Calculated properties

- CsTlIn2I8 [R-3, #148]: r2SCAN+rVV10 average volume of cesium atoms by Bader partitioning 44.2 Å³, average volume of thallium atoms by Bader partitioning 33.9 Å³, average volume of indium atoms by Bader partitioning 21.8 Å³, average volume of iodine atoms by Bader partitioning 53.3 Å³
- Ca2RuH6 [Fm-3m, #225]: DFT (r2SCAN) average volume of calcium atoms by Bader partitioning 13.0 Å³, average volume of ruthenium atoms by Bader partitioning 17.1 Å³, average volume of hydrogen atoms by Bader partitioning 8.3 Å³
- Hf4SiC2 [Cmcm, #63]: DFT (r2SCAN) average volume of hafnium atoms by Bader partitioning 13.8 Å³, average volume of silicon atoms by Bader partitioning 23.7 Å³, average volume of carbon atoms by Bader partitioning 14.5 Å³
- W3Ni2N [P4132, #213]: DFT (r2SCAN) average volume of tungsten atoms by Bader partitioning 13.7 Å³, average volume of nickel atoms by Bader partitioning 11.8 Å³, average volume of nitrogen atoms by Bader partitioning 8.1 Å³
- PtCu4Si [C2/m, #12]: DFT (r2SCAN) average volume of platinum atoms by Bader partitioning 18.2 Å³, average volume of copper atoms by Bader partitioning 10.9 Å³, average volume of silicon atoms by Bader partitioning 11.8 Å³
- CsBeAs [C2/m]: r2SCAN+rVV10 average volume of cesium atoms by Bader partitioning 37.5 Å³, average volume of beryllium atoms by Bader partitioning 3.2 Å³, average volume of arsenic atoms by Bader partitioning 44.8 Å³
- AuPClF3 [Pnma, #62]: r2SCAN+rVV10 average volume of gold atoms by Bader partitioning 25.8 Å³, average volume of phosphorus atoms by Bader partitioning 7.1 Å³, average volume of chlorine atoms by Bader partitioning 28.9 Å³, average volume of fluorine atoms by Bader partitioning 15.0 Å³
- CuZn4 [I4/m, #87]: DFT (r2SCAN) average volume of copper atoms by Bader partitioning 13.3 Å³, average volume of zinc atoms by Bader partitioning 13.3 Å³
- La2FeB10 [Pbam, #55]: DFT (r2SCAN) average volume of lanthanum atoms by Bader partitioning 18.7 Å³, average volume of iron atoms by Bader partitioning 10.9 Å³, average volume of boron atoms by Bader partitioning 8.8 Å³
- SrNiSb [P63/mmc, #194]: r2SCAN+rVV10 average volume of strontium atoms by Bader partitioning 19.7 Å³, average volume of nickel atoms by Bader partitioning 20.6 Å³, average volume of antimony atoms by Bader partitioning 34.6 Å³
- Sr3Ag2Ga7 [R-3m, #166]: DFT (r2SCAN) average volume of strontium atoms by Bader partitioning 19.3 Å³, average volume of silver atoms by Bader partitioning 21.5 Å³, average volume of gallium atoms by Bader partitioning 22.2 Å³
- C8H6Cl2Cu2N4 [P21/c, #14]: r2SCAN+rVV10 average volume of copper atoms by Bader partitioning 13.7 Å³, average volume of carbon atoms by Bader partitioning 9.7 Å³, average volume of nitrogen atoms by Bader partitioning 11.7 Å³, average volume of hydrogen atoms by Bader partitioning 6.2 Å³, average volume of chlorine atoms by Bader partitioning 30.2 Å³
- Ba2In3Al4Sn [P-4m2, #115]: DFT (r2SCAN) average volume of barium atoms by Bader partitioning 28.4 Å³, average volume of indium atoms by Bader partitioning 32.7 Å³, average volume of aluminum atoms by Bader partitioning 20.0 Å³, average volume of tin atoms by Bader partitioning 34.4 Å³
- MnP2S6 [C2, #5]: r2SCAN+rVV10 average volume of manganese atoms by Bader partitioning 9.7 Å³, average volume of phosphorus atoms by Bader partitioning 10.8 Å³, average volume of sulfur atoms by Bader partitioning 26.2 Å³
- BaSr2Ni [Cmcm, #63]: r2SCAN+rVV10 average volume of barium atoms by Bader partitioning 41.6 Å³, average volume of strontium atoms by Bader partitioning 36.4 Å³, average volume of nickel atoms by Bader partitioning 43.9 Å³
- Ca3Al2Sn2 [Immm, #71]: DFT (r2SCAN) average volume of calcium atoms by Bader partitioning 16.2 Å³, average volume of aluminum atoms by Bader partitioning 21.4 Å³, average volume of tin atoms by Bader partitioning 50.4 Å³